{"formula": "[Fe(C₂H₃O₂)(H₂O)₅]²⁺ in aqueous solution", "case": "octahedral, sextet, ligand bound by 1 carboxyl O; ligand, in any protonation state: acetate", "xc": "B3LYP-D4/C-PCM with 12 explicit outer waters", "mean coordination bond length ⟨Fe–O(carboxyl)⟩ [angstrom]": 1.963, "Fe–water bond distance (avg.) [angstrom]": 2.061, "number of hydrogen bonds accepted from the solute by outer-shell water molecules": 9, "number of hydrogen bonds accepted from outer-sphere water molecules": 3}
{"formula": "monoanion [Fe(C₂O₄)₂(H₂O)₂]⁻ in water solution", "case": "octahedral, sextet, ligand bound by 4 carboxyl O; ligand, in any protonation state: oxalate", "xc": "B3LYP-D4/C-PCM with 12 explicit outer waters", "mean coordination bond length ⟨Fe–O(carboxyl)⟩ [angstrom]": 2.030, "Fe–water bond distance (avg.) [angstrom]": 2.040, "number of hydrogen bonds accepted from the solute by outer-shell water molecules": 4, "number of hydrogen bonds accepted from outer-sphere water molecules": 8}